DFT results

* rhombohedral Hf₂GeSb (R3m): DFT (r2SCAN) electronic density of states N(EF) with SO coupling 0.51 per eV per atom
* Hf4C2Sb (Cmcm): DFT (r2SCAN) electronic density of states N(EF) with SO coupling 0.26 per eV per atom
* trigonal Mo₂PtC (molybdenum platinum carbide) (P3̄m1): DFT (r2SCAN) electronic density of states N(EF) with SO coupling 0.73 per eV per atom
* La3ScSn2 (Immm): DFT (r2SCAN) electronic density of states N(EF) with SO coupling 0.72 per eV per atom
* tetragonal Ca₂CuAu₄Ge₃ (calcium copper gold germanide) (P4̄m2): DFT (r2SCAN) electronic density of states N(EF) with SO coupling 0.34 per eV per atom
* rhombohedral Fr₂BaZn₃F₁₂ (francium barium zinc fluoride) (R3̄m): DFT (r2SCAN) electronic density of states N(EF) with SO coupling 0.25 per eV per atom
* orthorhombic CoRh₂TeO₈ (Cmmm): r2SCAN+U electronic density of states N(EF) with SO coupling 0.05 per eV per atom
* orthorhombic Ag₃Au₄ intermetallic (Immm): DFT (r2SCAN) electronic density of states N(EF) with SO coupling 0.26 per eV per atom
* tetragonal La₂CoIr₃P₄ (lanthanum cobalt iridium phosphide) (P4̄m2): DFT (r2SCAN) electronic density of states N(EF) with SO coupling 0.44 per eV per atom, binding energy per atom relative to free atoms (SOC included) 5.59 eV/atom
* hexagonal ScTi₅Sn₃ intermetallic (P6₃/mcm): DFT (r2SCAN) electronic density of states N(EF) with SO coupling 0.52 per eV per atom
* tetragonal WPd₂Au intermetallic (P4/mmm): DFT (r2SCAN) electronic density of states N(EF) with SO coupling 0.49 per eV per atom
* hexagonal LaPt₆B₂ (lanthanum platinum boride) (P6/mmm): DFT (r2SCAN) electronic density of states N(EF) with SO coupling 0.32 per eV per atom, binding energy per atom relative to free atoms (SOC included) 5.96 eV/atom